DFT results

formula	symmetry	method	mean separation ⟨d⟩ between arsenic and its 6 closest neighbors [Å]	mean separation ⟨d⟩ between antimony and its 6 closest neighbors [Å]
ordered In0.25Ga0.25Al0.5Sb0.25As0.75	Cm, No. 8	GGA-PBEsol	2.693	2.927